crystal, symmetry, system, functional, remark, result, observed
AsCuHfSi(100) surface, P4/nmm, d_slab = 5.4 Å, GGA-PBEsol, -, electronic DOS in a window of about ±0.2 eV centered on the Fermi energy 0.625 states/eV per atom, -
AsAuC2Ta4, P-6m2, -, HSE, -, electronic DOS in a window of about ±0.2 eV centered on the Fermi energy 0.237 states/eV per atom, -
AuCu3-type Pt3Tm(111) surface, -, d_slab = 4.7 Å, PBEsol+SOC, doubtful, electronic DOS in a window of about ±0.2 eV centered on the Fermi energy 2.968 states/eV per atom, -
BaPdCuGa, R3m, "(11-20) surface, 8.7 Å film", TM, -, electronic DOS in a window of about ±0.2 eV centered on the Fermi energy 0.684 states/eV per atom, -
Ag8Y3(100) surface, C2/m, d_slab = 9.1 Å, r²SCAN, -, electronic DOS in a window of about ±0.2 eV centered on the Fermi energy 0.554 states/eV per atom, -
FeInZr2, -, "slab model of the (110) surface, ≈9-Å-thick layer with the outermost In substituted by Sn, indices in the ordered crystal's lattice basis", GGA-PBEsol, -, electronic DOS in a window of about ±0.2 eV centered on the Fermi energy 0.670 states/eV per atom, -
CHfZr(11-20) surface, P3m1, d_slab = 4.9 Å, r²SCAN, -, electronic DOS in a window of about ±0.2 eV centered on the Fermi energy 0.936 states/eV per atom, -
Ge2Rh2Tb, I4/mmm, -, r²SCAN, -, electronic DOS in a window of about ±0.2 eV centered on the Fermi energy 0.672 states/eV per atom; electron spin polarization in an energy window around E_F -28.30 %; largest atomic spin magnetic moment 6.022 Bohr magnetons, ordered moment = 9.4 μB (for Tb)
Sc4NS, C2/m, "(010) surface, 5.0 Å film", r²SCAN, -, electronic DOS in a window of about ±0.2 eV centered on the Fermi energy 1.095 states/eV per atom, -
Ca2MgPd2(100) surface, Immm, d_slab = 10.8 Å, r2SCAN+rVV10, -, electronic DOS in a window of about ±0.2 eV centered on the Fermi energy 0.464 states/eV per atom, -
AlPt2(100) surface, Pnma, d_slab = 5.4 Å, r2SCAN+SOC, -, electronic DOS in a window of about ±0.2 eV centered on the Fermi energy 0.587 states/eV per atom, -
S2SnTe2W, Cm, -, optB88-vdW, -, electronic DOS in a window of about ±0.2 eV centered on the Fermi energy 0.359 states/eV per atom, -
CaMg2Cu4, I4/mmm, "(100) surface, 9.9 Å film", r²SCAN, doubtful, electronic DOS in a window of about ±0.2 eV centered on the Fermi energy 0.427 states/eV per atom, -
Hf3Si2(101) surface, P4/mbm, d_slab = 4.8 Å, GAM, -, electronic DOS in a window of about ±0.2 eV centered on the Fermi energy 0.932 states/eV per atom, -
FeTa5(110) surface, P4/mmm, d_slab = 6.7 Å, r²SCAN, -, electronic DOS in a window of about ±0.2 eV centered on the Fermi energy 1.028 states/eV per atom; electron spin polarization in an energy window around E_F -16.77 %; largest atomic spin magnetic moment 2.004 Bohr magnetons, -
GaTi(001) surface, I4_1/amd, d_slab = 14.4 Å, HSE, -, electronic DOS in a window of about ±0.2 eV centered on the Fermi energy 0.383 states/eV per atom, -